Relaxed structures from a DFT study of NiSi2 (Fm-3m); fluorite-type structure, in tension along [111]

They can include metastable forms, forms that only their symmetry keeps from distorting, and reference structures, such as a clean host or a free molecule. Many lattices were held, and may come from another functional.

The crystal (NiSi2), relaxed in r2SCAN with its tensile strain held at 1% and its other strains free:
{"group": "R-3m", "cell": {"a": 3.798, "c": 9.418}, "sites": [["Ni", "3a", 0, 0, 0], ["Si", "6c", 0, 0, 0.2491]]}

The crystal (NiSi2), relaxed in r2SCAN with its tensile strain held at 2.5% and its other strains free:
{"group": "R-3m", "cell": {"a": 3.784, "c": 9.558}, "sites": [["Ni", "3a", 0, 0, 0], ["Si", "6c", 0, 0, 0.2475]]}

The crystal (NiSi2), relaxed in r2SCAN with its tensile strain held at 5% and its other strains free:
{"group": "R-3m", "cell": {"a": 3.758, "c": 9.791}, "sites": [["Ni", "3a", 0, 0, 0], ["Si", "6c", 0, 0, 0.2447]]}

The crystal (NiSi2), relaxed in r2SCAN with its tensile strain held at 7.5% and its other strains free:
{"group": "R-3m", "cell": {"a": 3.732, "c": 10.024}, "sites": [["Ni", "3a", 0, 0, 0], ["Si", "6c", 0, 0, 0.2417]]}

The crystal (NiSi2), relaxed in r2SCAN with its tensile strain held at 10% and its other strains free:
{"group": "R-3m", "cell": {"a": 3.712, "c": 10.257}, "sites": [["Ni", "3a", 0, 0, 0], ["Si", "6c", 0, 0, 0.2387]]}

The crystal (NiSi2), relaxed in r2SCAN with its tensile strain held at 12.5% and its other strains free:
{"group": "R-3m", "cell": {"a": 3.693, "c": 10.49}, "sites": [["Ni", "3a", 0, 0, 0], ["Si", "6c", 0, 0, 0.2358]]}

The crystal (NiSi2), relaxed in r2SCAN with its tensile strain held at 15% and its other strains free:
{"group": "R-3m", "cell": {"a": 3.673, "c": 10.724}, "sites": [["Ni", "3a", 0, 0, 0], ["Si", "6c", 0, 0, 0.232]]}

The crystal (NiSi2), relaxed in r2SCAN with its tensile strain held at 17.5% and its other strains free:
{"group": "R-3m", "cell": {"a": 3.654, "c": 10.957}, "sites": [["Ni", "3a", 0, 0, 0], ["Si", "6c", 0, 0, 0.2282]]}

The crystal (NiSi2), relaxed in r2SCAN with its tensile strain held at 20% and its other strains free:
{"group": "R-3m", "cell": {"a": 3.639, "c": 11.19}, "sites": [["Ni", "3a", 0, 0, 0], ["Si", "6c", 0, 0, 0.2258]]}

The crystal (NiSi2), relaxed in r2SCAN with its tensile strain held at 22.5% and its other strains free:
{"group": "R-3m", "cell": {"a": 3.622, "c": 11.423}, "sites": [["Ni", "3a", 0, 0, 0], ["Si", "6c", 0, 0, 0.2234]]}

The crystal (NiSi2), relaxed in r2SCAN with its tensile strain held at 25% and its other strains free:
{"group": "R-3m", "cell": {"a": 3.607, "c": 11.656}, "sites": [["Ni", "3a", 0, 0, 0], ["Si", "6c", 0, 0, 0.2216]]}

The crystal (NiSi2), relaxed in r2SCAN with its tensile strain held at 27.5% and its other strains free:
{"group": "R-3m", "cell": {"a": 3.591, "c": 11.889}, "sites": [["Ni", "3a", 0, 0, 0], ["Si", "6c", 0, 0, 0.2205]]}

The crystal (NiSi2), relaxed in r2SCAN with its tensile strain held at 32.5% and its other strains free:
{"group": "R-3m", "cell": {"a": 3.534, "c": 12.355}, "sites": [["Ni", "3a", 0, 0, 0], ["Si", "6c", 0, 0, 0.2205]]}

The crystal (NiSi2), relaxed in r2SCAN with its tensile strain held at 30% and its other strains free:
{"group": "R-3m", "cell": {"a": 3.566, "c": 12.122}, "sites": [["Ni", "3a", 0, 0, 0], ["Si", "6c", 0, 0, 0.2202]]}

The crystal (NiSi2), relaxed in PBEsol with its tensile strain held at 1% and its other strains free:
{"group": "R-3m", "cell": {"a": 3.803, "c": 9.434}, "sites": [["Ni", "3a", 0, 0, 0], ["Si", "6c", 0, 0, 0.249]]}

The crystal (NiSi2), relaxed in PBEsol with its tensile strain held at 2.5% and its other strains free:
{"group": "R-3m", "cell": {"a": 3.787, "c": 9.574}, "sites": [["Ni", "3a", 0, 0, 0], ["Si", "6c", 0, 0, 0.2474]]}

The crystal (NiSi2), relaxed in PBEsol with its tensile strain held at 5% and its other strains free:
{"group": "R-3m", "cell": {"a": 3.76, "c": 9.808}, "sites": [["Ni", "3a", 0, 0, 0], ["Si", "6c", 0, 0, 0.2449]]}

The crystal (NiSi2), relaxed in PBEsol with its tensile strain held at 7.5% and its other strains free:
{"group": "R-3m", "cell": {"a": 3.73, "c": 10.041}, "sites": [["Ni", "3a", 0, 0, 0], ["Si", "6c", 0, 0, 0.2416]]}

The crystal (NiSi2), relaxed in PBEsol with its tensile strain held at 10% and its other strains free:
{"group": "R-3m", "cell": {"a": 3.709, "c": 10.275}, "sites": [["Ni", "3a", 0, 0, 0], ["Si", "6c", 0, 0, 0.2392]]}

The crystal (NiSi2), relaxed in PBEsol with its tensile strain held at 12.5% and its other strains free:
{"group": "R-3m", "cell": {"a": 3.689, "c": 10.508}, "sites": [["Ni", "3a", 0, 0, 0], ["Si", "6c", 0, 0, 0.2369]]}

The crystal (NiSi2), relaxed in PBEsol with its tensile strain held at 15% and its other strains free:
{"group": "R-3m", "cell": {"a": 3.666, "c": 10.742}, "sites": [["Ni", "3a", 0, 0, 0], ["Si", "6c", 0, 0, 0.2337]]}

The crystal (NiSi2), relaxed in PBEsol with its tensile strain held at 17.5% and its other strains free:
{"group": "R-3m", "cell": {"a": 3.645, "c": 10.975}, "sites": [["Ni", "3a", 0, 0, 0], ["Si", "6c", 0, 0, 0.2309]]}

The crystal (NiSi2), relaxed in PBEsol with its tensile strain held at 20% and its other strains free:
{"group": "R-3m", "cell": {"a": 3.624, "c": 11.209}, "sites": [["Ni", "3a", 0, 0, 0], ["Si", "6c", 0, 0, 0.2288]]}

The crystal (NiSi2), relaxed in PBEsol with its tensile strain held at 22.5% and its other strains free:
{"group": "R-3m", "cell": {"a": 3.604, "c": 11.442}, "sites": [["Ni", "3a", 0, 0, 0], ["Si", "6c", 0, 0, 0.2271]]}

The crystal (NiSi2), relaxed in PBEsol with its tensile strain held at 25% and its other strains free:
{"group": "R-3m", "cell": {"a": 3.584, "c": 11.676}, "sites": [["Ni", "3a", 0, 0, 0], ["Si", "6c", 0, 0, 0.226]]}

The crystal (NiSi2), relaxed in PBEsol with its tensile strain held at 27.5% and its other strains free:
{"group": "R-3m", "cell": {"a": 3.557, "c": 11.909}, "sites": [["Ni", "3a", 0, 0, 0], ["Si", "6c", 0, 0, 0.2257]]}

The crystal (NiSi2), relaxed in PBEsol with its tensile strain held at 30% and its other strains free:
{"group": "R-3m", "cell": {"a": 3.525, "c": 12.143}, "sites": [["Ni", "3a", 0, 0, 0], ["Si", "6c", 0, 0, 0.2257]]}

The crystal (NiSi2), relaxed in PBEsol with its tensile strain held at 26.2% and its other strains free:
{"group": "R-3m", "cell": {"a": 3.571, "c": 11.788}, "sites": [["Ni", "3a", 0, 0, 0], ["Si", "6c", 0, 0, 0.2258]]}

The crystal (NiSi2), relaxed in RPBE with its tensile strain held at 1% and its other strains free:
{"group": "R-3m", "cell": {"a": 3.86, "c": 9.577}, "sites": [["Ni", "3a", 0, 0, 0], ["Si", "6c", 0, 0, 0.2489]]}

The crystal (NiSi2), relaxed in RPBE with its tensile strain held at 2.5% and its other strains free:
{"group": "R-3m", "cell": {"a": 3.845, "c": 9.719}, "sites": [["Ni", "3a", 0, 0, 0], ["Si", "6c", 0, 0, 0.2473]]}

The crystal (NiSi2), relaxed in RPBE with its tensile strain held at 5% and its other strains free:
{"group": "R-3m", "cell": {"a": 3.819, "c": 9.956}, "sites": [["Ni", "3a", 0, 0, 0], ["Si", "6c", 0, 0, 0.2447]]}

The crystal (NiSi2), relaxed in RPBE with its tensile strain held at 7.5% and its other strains free:
{"group": "R-3m", "cell": {"a": 3.786, "c": 10.193}, "sites": [["Ni", "3a", 0, 0, 0], ["Si", "6c", 0, 0, 0.2406]]}

The crystal (NiSi2), relaxed in RPBE with its tensile strain held at 10% and its other strains free:
{"group": "R-3m", "cell": {"a": 3.764, "c": 10.43}, "sites": [["Ni", "3a", 0, 0, 0], ["Si", "6c", 0, 0, 0.2377]]}

The crystal (NiSi2), relaxed in RPBE with its tensile strain held at 6.25% and its other strains free:
{"group": "R-3m", "cell": {"a": 3.802, "c": 10.075}, "sites": [["Ni", "3a", 0, 0, 0], ["Si", "6c", 0, 0, 0.2425]]}

The crystal (NiSi2), relaxed in RPBE with its tensile strain held at 12.5% and its other strains free:
{"group": "R-3m", "cell": {"a": 3.742, "c": 10.667}, "sites": [["Ni", "3a", 0, 0, 0], ["Si", "6c", 0, 0, 0.2341]]}

The crystal (NiSi2), relaxed in RPBE with its tensile strain held at 15% and its other strains free:
{"group": "R-3m", "cell": {"a": 3.721, "c": 10.905}, "sites": [["Ni", "3a", 0, 0, 0], ["Si", "6c", 0, 0, 0.2303]]}

The crystal (NiSi2), relaxed in RPBE with its tensile strain held at 17.5% and its other strains free:
{"group": "R-3m", "cell": {"a": 3.701, "c": 11.142}, "sites": [["Ni", "3a", 0, 0, 0], ["Si", "6c", 0, 0, 0.2277]]}

The crystal (NiSi2), relaxed in RPBE with its tensile strain held at 20% and its other strains free:
{"group": "R-3m", "cell": {"a": 3.682, "c": 11.379}, "sites": [["Ni", "3a", 0, 0, 0], ["Si", "6c", 0, 0, 0.225]]}

The crystal (NiSi2), relaxed in RPBE with its tensile strain held at 22.5% and its other strains free:
{"group": "R-3m", "cell": {"a": 3.667, "c": 11.616}, "sites": [["Ni", "3a", 0, 0, 0], ["Si", "6c", 0, 0, 0.2231]]}

The crystal (NiSi2), relaxed in RPBE with its tensile strain held at 25% and its other strains free:
{"group": "R-3m", "cell": {"a": 3.65, "c": 11.853}, "sites": [["Ni", "3a", 0, 0, 0], ["Si", "6c", 0, 0, 0.2216]]}

The crystal (NiSi2), relaxed in RPBE with its tensile strain held at 30% and its other strains free:
{"group": "R-3m", "cell": {"a": 3.603, "c": 12.327}, "sites": [["Ni", "3a", 0, 0, 0], ["Si", "6c", 0, 0, 0.2206]]}

The crystal (NiSi2), relaxed in RPBE with its tensile strain held at 32.5% and its other strains free:
{"group": "R-3m", "cell": {"a": 3.567, "c": 12.564}, "sites": [["Ni", "3a", 0, 0, 0], ["Si", "6c", 0, 0, 0.221]]}

The crystal (NiSi2), relaxed in RPBE with its tensile strain held at 27.5% and its other strains free:
{"group": "R-3m", "cell": {"a": 3.629, "c": 12.09}, "sites": [["Ni", "3a", 0, 0, 0], ["Si", "6c", 0, 0, 0.2208]]}

The crystal (NiSi2), relaxed in RPBE with its tensile strain held at 28.6% and its other strains free:
{"group": "R-3m", "cell": {"a": 3.619, "c": 12.194}, "sites": [["Ni", "3a", 0, 0, 0], ["Si", "6c", 0, 0, 0.2206]]}
